Computed values

[r2SCAN+rVV10] Zr2S5 [P21/m]: mass density = 3.95 g/cm^3, formation energy ΔE_cp relative to the most competing phases = 8 meV per atom, energy of cohesion = 5.49 eV atom⁻¹ [experiment: Zr2S5 (phase not stated): density = 4.1 g/cm³]
[r2SCAN+rVV10] BiScSe3 [Pnma]: ΔE_f = -1.19 eV atom⁻¹
[r2SCAN+U] ZnCo3O4 [I-42m, no. 121]: magnetic moment = 0.00 μB per atom
[r2SCAN+rVV10] Y2Zr2O2N2I3F [Pmmn, no. 59]: ΔE_f = -2.65 eV atom⁻¹
[r2SCAN meta-GGA] Lu2Co15Ru2 [P63/mmc, no. 194]: calculated electronic band gap = 0.00 eV
[r2SCAN meta-GGA] Zr6Ta2NbC2N7 [R-3m, no. 166], (01-15) facet: surface energy σ = 2.18 J m-2
[r2SCAN meta-GGA] Mn3CoH [P4/mmm, no. 123]: volume = 11.1 Å3/atom
[r2SCAN+U] Ti3SiO8 [P-421m, no. 113]: bulk elastic modulus = 246 GPa
[r2SCAN+U] CaFe8In4V2O24 [C2/m, no. 12]: mass density = 5.04 g/cm^3, formation energy ΔE_cp relative to the most competing phases = 40 meV per atom
[r2SCAN+D4] GeAs4Te7 [P-3m1, no. 164]: volume = 28.0 Å3/atom
[r2SCAN meta-GGA] Li2Pt5Al [Pbam]: volume = 14.0 Å3/atom
[r2SCAN meta-GGA] Y4B [Cmcm, no. 63]: ΔE_f = -0.11 eV atom⁻¹